DFT results

## monoclinic hafnia (No. 14), magnesium dopant on a hafnium site neighboring a tungsten dopant on a hafnium site, charge -2, spin 1, about C1 symmetry, nucleus: Hf with 7 O at 2.04 to 2.25 Å, 3.42 Å from the atom with the most spin
PBEsol on HSE06 geometries results
net unpaired spin inside the atomic Voronoi polyhedron: 0.012 electrons

## 4H-silicon carbide, tantalum dopant on a silicon site, 4H polytype, charge -1, spin 1, on the quasi-cubic site of Si, about C3v symmetry, nucleus: Ta with 5 C at 2.07 to 2.77 Å, part of the defect and with the most spin
HSE06 results
net unpaired spin inside the atomic Voronoi polyhedron: 1.061 electrons
spin-up minus spin-down s occupation in the atom's PAW sphere: 0.180 electrons
l = 1 component of the spin population in the atom's PAW sphere: -0.002 electrons
d-orbital spin population in the atom's PAW sphere: 0.954 electrons
f component of the site's PAW-sphere spin magnetisation: 0.001 electrons